Computed values

bare RuAl(110), ordered monolayer of the thiol C12H26S (R-SH → RS* + ½ H2, R = dodecyl), 3.19 molecules per nm², 2 per cell | r²SCAN+rVV10 on rev-vdW-DF2 geometries (remark: not checked against measurements; r2SCAN+rVV10's magnetism here may be an artefact) | monolayer formation energy per molecule from the uncoated substrate and the vapor (negative values favorable) -3.10 eV | bare-surface work function Φ_0 4.81 eV
bare Ag(111) substrate, ordered monolayer of the amine C4H11N (R-NH2 → RNH2*, R = butyl), surface density 5.56 molecules per nm², 2 in each cell | r²SCAN+rVV10 on rev-vdW-DF2 geometries (remark: not checked against measurements; not every molecule is bonded to the surface) | monolayer formation energy per molecule from the uncoated substrate and the vapor (negative values favorable) -0.89 eV
bare Au(111) substrate, ordered monolayer of the alkyne C12H5F17 (R-C≡CH → RCC* + ½ H2, R = 1H,1H,2H,2H-perfluorodecyl), surface density 2.75 molecules per nm², 1 in each cell | r²SCAN+rVV10 on rev-vdW-DF2 geometries (remark: not checked against measurements; without the herringbone reconstruction) | monolayer formation energy per molecule from the uncoated substrate and the vapor (negative values favorable) -0.83 eV | bare-surface work function Φ_0 5.28 eV
bare Pd(111) substrate, ordered monolayer of the amine C6H7N (R-NH2 → RNH2*, R = phenyl), surface density 3.81 molecules per nm², 2 in each cell | r²SCAN+rVV10 on rev-vdW-DF2 geometries (remark: not checked against measurements; r2SCAN+rVV10's magnetism here may be an artefact) | monolayer formation energy per molecule from the uncoated substrate and the vapor (negative values favorable) -1.36 eV | bare-surface work function Φ_0 5.34 eV
bare tetragonal SrTiO3(001), TiO2-ended, ordered monolayer of the sulfonic acid C8H18O3S (R-SO3H → RSO3* + H*, R = octyl, H* on a surface anion), surface density 3.3 molecules per nm², 1 in each cell | BEEF-vdW on rev-vdW-DF2 geometries (remark: not checked against measurements) | monolayer formation energy per molecule from the uncoated substrate and the vapor (negative values favorable) -2.85 eV
pristine (-111) facet of monoclinic-phase ZrO2, ordered monolayer of the carboxylic acid C13H10O2 (R-COOH → RCOO* + H*, R = biphenyl-4-yl, H* on a surface anion), surface density 4.51 molecules per nm², 2 in each cell | BEEF-vdW on rev-vdW-DF2 geometries (remark: not checked against measurements) | monolayer formation energy per molecule from the uncoated substrate and the vapor (negative values favorable) -2.01 eV
unmodified GaN (10-10) surface, ordered monolayer of the phosphonic acid C12H24F3O3P (R-PO(OH)2 → RPO3H* + H*, R = 12,12,12-trifluorododecyl, H* on a surface anion), surface density 3.04 molecules per nm², 1 in each cell | rev-vdW-DF2 (remark: not checked against measurements; protons moved, so the layer isn't quite the equation's product) | monolayer formation energy per molecule from the uncoated substrate and the vapor (negative values favorable) -6.06 eV | energy change per unit area on reaction of the gas with the uncoated surface (negative if energy is released) -18.4 eV/nm²
bare Pt(111), ordered monolayer of the alcohol C12H26O (R-OH → RO* + ½ H2, R = dodecyl), 4.28 molecules per nm², 2 per cell | optB88-vdW on rev-vdW-DF2 geometries (remark: not checked against measurements) | monolayer formation energy per molecule from the uncoated substrate and the vapor (negative values favorable) -0.98 eV
bare wurtzite ZnO(10-10), ordered monolayer of the alcohol C10H5F17O (R-OH → RO* + H*, R = 1H,1H,2H,2H-perfluorodecyl, H* on a surface anion), surface density 2.98 molecules per nm², 1 in each cell | rev-vdW-DF2 (remark: not checked against measurements; protons moved, so the layer isn't quite the equation's product) | monolayer formation energy per molecule from the uncoated substrate and the vapor (negative values favorable) -1.98 eV | energy change per unit area on reaction of the gas with the uncoated surface (negative if energy is released) -5.9 eV/nm²
bare Rh(111) substrate, ordered monolayer of the phosphonic acid C18H39O3P (R-PO(OH)2 → RPO3* + H2, R = octadecyl), surface density 4.02 molecules per nm², 1 in each cell | BEEF-vdW on rev-vdW-DF2 geometries (remark: not checked against measurements) | monolayer formation energy per molecule from the uncoated substrate and the vapor (negative values favorable) -1.53 eV | bare-surface work function Φ_0 5.35 eV
bare (1-102)-oriented α-Al2O3 substrate, ordered monolayer of the phosphonic acid C18H39O3P (R-PO(OH)2 → RPO3H* + H*, R = octadecyl, H* on a surface anion), surface density 4.11 molecules per nm², 1 in each cell | BEEF-vdW on rev-vdW-DF2 geometries (remark: not checked against measurements) | monolayer formation energy per molecule from the uncoated substrate and the vapor (negative values favorable) -4.52 eV
bare Al(111) substrate, ordered monolayer of the amine C12H27N (R-NH2 → RNH2*, R = dodecyl), surface density 3.63 molecules per nm², 1 in each cell | r²SCAN+rVV10 on rev-vdW-DF2 geometries (remark: not checked against measurements; a thicker slab binds a little more weakly) | monolayer formation energy per molecule from the uncoated substrate and the vapor (negative values favorable) -1.66 eV